At the GGA-PBEsol level, Hf₀.₅Zr₀.₅O₂:Gd (6.25 cat%) in the monoclinic P21/c phase with compensating V_O on 1.56% of sites (polar-phase (001) in-plane lattice, ε∥ = 0%, this phase in its lowest-energy epitaxial orientation, single quasirandom Hf₁₅Zr₁₅Gd₂O₆₃ supercell) (remark: not checked against measurements) shows a mean static permittivity (at fixed strain) of 19.1, a static permittivity normal to the film (at fixed strain, with its long axis along the film's normal and its twofold axis in the film's plane) of 16.3, a mean optical permittivity of 5.07, a lowest principal static permittivity (at fixed strain) of 16.0, a middle principal static permittivity (at fixed strain) of 20.3 and a highest principal static permittivity (at fixed strain) of 20.9.

According to r²SCAN+rVV10, (La, Ta) co-doped monoclinic HfO₂ (P21/c) with 6.25% La and 6.25% Ta on the cation sites (polar-phase (001) in-plane lattice, ε∥ = +2%, this phase in its lowest-energy epitaxial orientation, single quasirandom Hf₂₈La₂Ta₂O₆₄ supercell) (remark: not checked against measurements) has a mean static permittivity (at fixed strain) of 19.5, a static permittivity normal to the film (at fixed strain, with its long axis in the film's plane and its twofold axis in the film's plane) of 22.7, a mean optical permittivity of 4.61, a lowest principal static permittivity (at fixed strain) of 15.7, a middle principal static permittivity (at fixed strain) of 19.5 and a highest principal static permittivity (at fixed strain) of 23.3.

According to DFT-LDA, tetragonal (P42/nmc) HfO2 with Y on 12.5% of the cation sites and compensating vacancies on 3.12% of the O sites, with the dopants filling adjacent cation planes in turn, normal to the polar phase's a axis (Hf₂₈Y₄O₆₂ supercell, zero stress) (remark: the same calculation in r2SCAN+rVV10 missed its lab check; the tetragonal cell is distorted, and is tetragonal only on average) has a mean static permittivity (at fixed strain) of 38.7, a lowest principal static permittivity (at fixed strain) of 22.6, a middle principal static permittivity (at fixed strain) of 30.5 and a highest principal static permittivity (at fixed strain) of 63.0.

According to DFT-LDA, tetragonal (P42/nmc) ZrO2 with Y on 12.5% of the cation sites and W on 6.25% of the cation sites (stress-free, one quasi-random Zr26Y4W2O64 cell) (remark: the same calculation in r2SCAN+rVV10 missed its lab check) has a mean static permittivity (at fixed strain) of 33.6, a lowest principal static permittivity (at fixed strain) of 26.1, a middle principal static permittivity (at fixed strain) of 33.9 and a highest principal static permittivity (at fixed strain) of 40.7.

At the GGA-PBEsol level, titanium-doped Hf₀.₅Zr₀.₅O₂, monoclinic P21/c polymorph, 6.25% cation-site doping (polar-phase (111) in-plane lattice, ε∥ = +2%, this phase in its lowest-energy epitaxial orientation, single quasirandom Hf₁₅Zr₁₅Ti₂O₆₄ supercell) (remark: not checked against measurements) shows a mean static permittivity (at fixed strain) of 22.1, a static permittivity normal to the film (at fixed strain, with its long axis at about 55° to the film's normal, its twofold axis at about 55° to the film's normal and the normal within its obtuse angle) of 23.0, a mean optical permittivity of 5.44, a lowest principal static permittivity (at fixed strain) of 17.6, a middle principal static permittivity (at fixed strain) of 23.9 and a highest principal static permittivity (at fixed strain) of 24.9.

At the GGA-PBEsol level, tin-doped Hf₀.₅Zr₀.₅O₂, monoclinic P21/c polymorph, 12.5% cation-site doping (no applied stress, one SQS realization with cell contents Hf₁₄Zr₁₄Sn₄O₆₄) shows a mean static permittivity (at fixed strain) of 19.1, a lowest principal static permittivity (at fixed strain) of 15.8, a middle principal static permittivity (at fixed strain) of 19.7 and a highest principal static permittivity (at fixed strain) of 21.8.

At the r²SCAN+rVV10 level, Hf₀.₅Zr₀.₅O₂:Gd,F (P21/c monoclinic) with 3.12% cation-site Gd and 1.56% anion-site F (no applied stress, one SQS realization with cell contents Zr₁₆Hf₁₅GdO₆₃F) shows a mean static permittivity (at fixed strain) of 18.4, a lowest principal static permittivity (at fixed strain) of 15.1, a middle principal static permittivity (at fixed strain) of 19.4 and a highest principal static permittivity (at fixed strain) of 20.8.

According to DFT-LDA, polar orthorhombic (Pca21) HfO₂ with In on 3.12% of the cation sites and Ta on 3.12% of the cation sites (no applied stress, one SQS realization with cell contents Hf₃₀InTaO₆₄) has a mean static permittivity (at fixed strain) of 21.3, a static permittivity along the long axis a (at fixed strain) of 19.2, a static permittivity along b (at fixed strain) of 23.6 and a static permittivity along the polar axis c (at fixed strain) of 21.1.

At the GGA-PBEsol level, the anatase polymorph of TiO₂ with 1 Ba and 2 Ta incorporated substitutionally at Ti sites for every 8 formula units (space group P2, lowest-energy configuration sampled, fully relaxed at zero pressure, a ≤ b in the parent anatase frame, single domain, strain held fixed, 0 K) (remark: the same calculation in r2SCAN+rVV10 missed its lab check) shows a mean static permittivity of 33.5, a static permittivity along a of 38.2, a static permittivity along b of 38.2 and a static permittivity along c of 24.1.

According to r2SCAN meta-GGA, aluminum-doped HfO₂ in the polar Pca2_1 phase, Al on 6.25% of cation sites with compensating V_O on 1.56% of O sites ((001) film, biaxial strain ε = +1%, one quasi-random cation arrangement in a Hf₃₀Al₂O₆₃ cell) (remark: not checked against measurements) has a mean static permittivity (at fixed strain) of 24.1, a static permittivity normal to the film (at fixed strain) of 26.0, a mean optical permittivity of 4.59, a static permittivity along the long axis a (at fixed strain) of 19.6, a static permittivity along b (at fixed strain) of 26.6 and a static permittivity along the polar axis c (at fixed strain) of 26.0.

At the GGA-PBEsol level, lanthanum-doped HfO₂ in the polar Pca2_1 phase, La on 6.25% of cation sites with compensating V_O on 1.56% of O sites (no applied stress, one SQS realization with cell contents Hf₃₀La₂O₆₃) shows a mean static permittivity (at fixed strain) of 23.3, a static permittivity along the long axis a (at fixed strain) of 20.9, a static permittivity along b (at fixed strain) of 25.0 and a static permittivity along the polar axis c (at fixed strain) of 24.0.

According to GGA-PBEsol, Hf₀.₅Zr₀.₅O₂:Cd (6.25 cat%) in the monoclinic P21/c phase with compensating V_O on 3.12% of sites (no applied stress, one SQS realization with cell contents Hf₁₅Zr₁₅Cd₂O₆₂) has a mean static permittivity (at fixed strain) of 19.0, a lowest principal static permittivity (at fixed strain) of 16.0, a middle principal static permittivity (at fixed strain) of 20.0 and a highest principal static permittivity (at fixed strain) of 21.1.

At the r²SCAN+rVV10 level, tetragonal P42/nmc Hf₀.₅Zr₀.₅O₂ with Y substituting 6.25% of the cation sites and charge-compensating vacancies on 1.56% of the O sites (polar-phase (001) in-plane lattice, ε∥ = -2%, this phase in its lowest-energy epitaxial orientation, single quasirandom Hf₁₅Zr₁₅Y₂O₆₃ supercell) (remark: this method missed its lab check) shows a mean static permittivity (at fixed strain) of 36.1, a static permittivity normal to the film (at fixed strain, with its fourfold axis in the film's plane) of 44.6, a lowest principal static permittivity (at fixed strain) of 20.7, a middle principal static permittivity (at fixed strain) of 41.5 and a highest principal static permittivity (at fixed strain) of 46.0.

At the DFT-LDA level, polar orthorhombic (Pca21) Hf0.5Zr0.5O2 with Lu on 6.25% of the cation sites and compensating vacancies on 1.56% of the O sites ((111) film at +2% biaxial strain, one quasi-random Hf15Zr15Lu2O63 cell) (remark: not checked against measurements) shows a mean static permittivity (at fixed strain) of 25.5, a static permittivity normal to the film (at fixed strain) of 24.4, a mean optical permittivity of 5.24, a static permittivity along the long axis a (at fixed strain) of 21.2, a static permittivity along b (at fixed strain) of 26.9 and a static permittivity along the polar axis c (at fixed strain) of 28.2.

According to GGA-PBEsol, polar orthorhombic (Pca21) ZrO2 with Ba on 3.12% of the cation sites and compensating vacancies on 1.56% of the O sites ((001) film at 0% biaxial strain, one quasi-random Zr31BaO63 cell) (remark: not checked against measurements) has a mean static permittivity (at fixed strain) of 26.7, a static permittivity normal to the film (at fixed strain) of 28.5, a mean optical permittivity of 5.48, a static permittivity along the long axis a (at fixed strain) of 23.2, a static permittivity along b (at fixed strain) of 28.3 and a static permittivity along the polar axis c (at fixed strain) of 28.5.

At the r2SCAN meta-GGA level, P21/c ZrO₂ co-doped with 6.25% Al and 3.12% Ge on the cation sublattice, charge-compensated by vacancies on 1.56% of O sites (no applied stress, one SQS realization with cell contents Zr₂₉Al₂GeO₆₃) shows a mean static permittivity (at fixed strain) of 19.9, a lowest principal static permittivity (at fixed strain) of 17.3, a middle principal static permittivity (at fixed strain) of 20.3 and a highest principal static permittivity (at fixed strain) of 22.2.

At the r²SCAN+rVV10 with PBEsol's Born charges and ε∞ level, Ruddlesden-Popper Sr3Ti2O7 with 2 Ca for Sr in 2 formula units (lowest arrangement found, stress-free, space group Cc, the ideal Ruddlesden-Popper cell's axes a ≤ b, single domain at 0 K and fixed strain) (remark: this method missed its lab check; the cell is polar, so this may be a frozen ferroelectric's response) shows a mean static permittivity of 67.5, a static permittivity along a of 86.9, a static permittivity along b of 86.9 and a static permittivity along c of 28.7.

At the r2SCAN meta-GGA level, Y/F co-substituted polar orthorhombic ZrO₂, Y at 12.5% of the cation sublattice and F at 6.25% of the anion sublattice (no applied stress, one SQS realization with cell contents Zr₂₈Y₄O₆₀F₄) shows a mean static permittivity (at fixed strain) of 24.5, a static permittivity along the long axis a (at fixed strain) of 21.2, a static permittivity along b (at fixed strain) of 25.7 and a static permittivity along the polar axis c (at fixed strain) of 26.7.

At the GGA-PBEsol level, tetragonal (P42/nmc) Hf0.5Zr0.5O2 with La on 12.5% of the cation sites and Nb on 12.5% of the cation sites (stress-free, one quasi-random Hf12Zr12La4Nb4O64 cell) (remark: the same calculation in r2SCAN+rVV10 missed its lab check; the tetragonal cell is distorted, and is tetragonal only on average) shows a mean static permittivity (at fixed strain) of 41.6, a lowest principal static permittivity (at fixed strain) of 26.6, a middle principal static permittivity (at fixed strain) of 46.6 and a highest principal static permittivity (at fixed strain) of 51.5.

At the DFT-LDA level, a (001) superlattice of rutile TiO2 and HfO2 (7 and 1 cation planes in turn, stress-free, space group Pmna, the ideal rutile cell's axes a ≤ b, single domain at 0 K and fixed strain) (remark: the same calculation in r2SCAN+rVV10 missed its lab check; undoped rutile TiO2 comes out much too soft) shows a mean static permittivity of 174, a static permittivity normal to the layers of 231, a static permittivity along a of 145, a static permittivity along b of 145 and a static permittivity along c of 231.

At the r2SCAN meta-GGA level, Hf₀.₅Zr₀.₅O₂ in the tetragonal P42/nmc phase with 6.25% indium and 6.25% tantalum substitution on the cation sublattice (no applied stress, one SQS realization with cell contents Hf₁₄Zr₁₄In₂Ta₂O₆₄) (remark: the same calculation in r2SCAN+rVV10 missed its lab check) shows a mean static permittivity (at fixed strain) of 72.9, a lowest principal static permittivity (at fixed strain) of 17.9, a middle principal static permittivity (at fixed strain) of 96.6 and a highest principal static permittivity (at fixed strain) of 104.1.

At the GGA-PBEsol level, monoclinic (P21/c) ZrO2 with Ti on 6.25% of the cation sites (clamped to the polar phase's (111) plane at -2% biaxial strain, in its own lowest orientation, one quasi-random Zr30Ti2O64 cell) (remark: not checked against measurements; the monoclinic phase is strongly distorted) shows a mean static permittivity (at fixed strain) of 24.2, a static permittivity normal to the film (at fixed strain, with its long axis at about 55° to the film's normal, its twofold axis at about 55° to the film's normal and the normal within its acute angle) of 22.3, a mean optical permittivity of 5.39, a lowest principal static permittivity (at fixed strain) of 17.9, a middle principal static permittivity (at fixed strain) of 23.8 and a highest principal static permittivity (at fixed strain) of 31.0.

At the r2SCAN meta-GGA level, P21/c HfO₂ co-doped with 6.25% Y and 3.12% Si on the cation sublattice, charge-compensated by vacancies on 1.56% of O sites (no applied stress, one SQS realization with cell contents Hf₂₉Y₂SiO₆₃) shows a mean static permittivity (at fixed strain) of 17.5, a lowest principal static permittivity (at fixed strain) of 15.0, a middle principal static permittivity (at fixed strain) of 17.5 and a highest principal static permittivity (at fixed strain) of 20.0.

At the GGA-PBEsol level, indium-doped Hf₀.₅Zr₀.₅O₂ in the polar Pca2_1 phase, In on 18.8% of cation sites with compensating V_O on 4.69% of O sites (no applied stress, one SQS realization with cell contents Hf₁₃Zr₁₃In₆O₆₁) (remark: the polar phase is strongly distorted; a more distorted form of the stress-free polar phase is lower) shows a mean static permittivity (at fixed strain) of 26.8, a static permittivity along the long axis a (at fixed strain) of 23.8, a static permittivity along b (at fixed strain) of 27.6 and a static permittivity along the polar axis c (at fixed strain) of 29.1.

According to DFT-LDA, vacancy-compensated N-doped tetragonal HfO₂ (P42/nmc), with N on 3.12% of anion sites and vacancies on 1.56% of O sites (lattice-matched to the (001) plane of the polar phase at +2% biaxial strain, in its own lowest-energy orientation, Hf₃₂O₆₁N₂ supercell) (remark: the same calculation in r2SCAN+rVV10 missed its lab check; the tetragonal cell is distorted, and is tetragonal only on average) has a mean static permittivity (at fixed strain) of 30.6, a static permittivity normal to the film (at fixed strain, with its fourfold axis in the film's plane) of 33.2, a lowest principal static permittivity (at fixed strain) of 20.6, a middle principal static permittivity (at fixed strain) of 30.7 and a highest principal static permittivity (at fixed strain) of 40.5.

At the DFT-LDA level, rutile TiO2 with 1 Mg for Ti and 1 O vacancy in 8 formula units (lowest arrangement found, (110) film at +2% biaxial strain, space group P1, the ideal rutile cell's axes a ≤ b, single domain at 0 K and fixed strain) (remark: the same calculation in r2SCAN+rVV10 missed its lab check; for one orientation of the dopants; the cell is polar, so this may be a frozen ferroelectric's response; undoped rutile TiO2 comes out much too soft) shows a mean static permittivity of 241, a static permittivity normal to the film of 46.6, a static permittivity along a of 74.6, a static permittivity along b of 75.8 and a static permittivity along c of 570.

According to r²SCAN+rVV10, (Y, Ta) co-doped monoclinic ZrO₂ (P21/c) with 12.5% Y and 12.5% Ta on the cation sites (no applied stress, one SQS realization with cell contents Zr₂₄Y₄Ta₄O₆₄) has a mean static permittivity (at fixed strain) of 20.4, a lowest principal static permittivity (at fixed strain) of 16.3, a middle principal static permittivity (at fixed strain) of 21.6 and a highest principal static permittivity (at fixed strain) of 23.4.

According to DFT-LDA, tetragonal P42/nmc HfO₂ with Gd substituting 6.25% of the cation sites and charge-compensating vacancies on 1.56% of the O sites (polar-phase (001) in-plane lattice, ε∥ = +1%, this phase in its lowest-energy epitaxial orientation, single quasirandom Hf₃₀Gd₂O₆₃ supercell) (remark: the same calculation in r2SCAN+rVV10 missed its lab check; the tetragonal cell is distorted, and is tetragonal only on average) has a mean static permittivity (at fixed strain) of 17.0, a static permittivity normal to the film (at fixed strain, with its fourfold axis in the film's plane) of 19.1, a lowest principal static permittivity (at fixed strain) of 13.9, a middle principal static permittivity (at fixed strain) of 17.7 and a highest principal static permittivity (at fixed strain) of 19.4.

According to GGA-PBEsol, nickel-doped HfO₂ in the polar Pca2_1 phase, Ni on 9.38% of cation sites with compensating V_O on 4.69% of O sites (no applied stress, one SQS realization with cell contents Hf₂₉Ni₃O₆₁) (remark: the gap is narrow, which makes responses unsure) has a mean static permittivity (at fixed strain) of 21.8, a static permittivity along the long axis a (at fixed strain) of 19.3, a static permittivity along b (at fixed strain) of 23.3 and a static permittivity along the polar axis c (at fixed strain) of 22.9.

At the DFT-LDA level, the tetragonal polymorph of ZrO₂ (P42/nmc) with germanium replacing 9.38% of the host cations (no applied stress, one SQS realization with cell contents Zr₂₉Ge₃O₆₄) (remark: the same calculation in r2SCAN+rVV10 missed its lab check; the cell is held, and may deform if free) shows a mean static permittivity (at fixed strain) of 30.7, a lowest principal static permittivity (at fixed strain) of 27.3, a middle principal static permittivity (at fixed strain) of 27.9 and a highest principal static permittivity (at fixed strain) of 37.0.

According to r²SCAN+rVV10 with PBEsol's Born charges and ε∞, anatase TiO2 with 1 La for Ti and 1 F for O in 16 formula units (lowest arrangement found, stress-free, space group Pm, the ideal anatase cell's axes a ≤ b, single domain at 0 K and fixed strain) (remark: this method missed its lab check; the cell is polar, so this may be a frozen ferroelectric's response) has a mean static permittivity of 42.4, a static permittivity along a of 52.1, a static permittivity along b of 49.4 and a static permittivity along c of 25.7.

According to DFT-LDA, SrTiO₃ in the perovskite structure with 1 Zn and 2 La substituting for Ti and Sr, respectively, per 4 f.u. (lowest-energy config. found, stress = 0, SG P1, pseudocubic a ≤ b ≤ c, single domain, 0 K, const. strain) (remark: the same calculation in r2SCAN+rVV10 missed its lab check; the cell is polar, so this may be a frozen ferroelectric's response; omits the quantum motion that keeps real SrTiO3 non-polar) has a mean static permittivity of 73.3, a static permittivity along a of 102, a static permittivity along b of 64.7 and a static permittivity along c of 53.8.